DFT results

r²SCAN predicts that PtAgCuAl in Pmmm (+1% uniaxial strain along [010]) has a lattice constant a of 3.529 Å, a lattice constant b of 3.926 Å, a c lattice constant of 4.160 Å, a ρ of 11.33 g/cm3, a mean nearest-neighbour distance of 2.640 Å and a shortest Cu–neighbor distance in the first coordination shell of 2.640 Å.
rVV10 gives TiPBr in #187 a lattice constant a of 3.684 Å, a c lattice constant of 11.99 Å, a ρ of 3.741 g/cm3, a mean nearest-neighbour distance of 2.534 Å, a shortest Br–neighbor distance in the first coordination shell of 2.699 Å and a longest Br bond length in the first coordination shell of 2.699 Å.